Compound	Symmetry	System	Method	Remark	Result
PtY2Si(001) slab	#11	7.3 Å slab	r²SCAN+SOC	doubtful	work function 2.50 eV
Sn4Si4C3Ge5	#1	Sb incorporated on the Si sublattice (Sb_Si) (site 1 of 4), 1-in-8 replacement	optPBE-vdW	-	density of states within about 0.4 eV of the Fermi level 0.113 states/eV per atom
Ta2Tl3RbS2Br10	#25	-	PET-MAD-S 1.6 (machine-learned potential)	-	volume 31.3 Å³ per atom
W3NbS2Se6	#44	neutral vacant Se site (Va_Se) (site 3 of 3), simulation box of 24 atoms	GFN1-xTB (tight binding)	-	density of states within about 0.4 eV of the Fermi level 0.347 states/eV per atom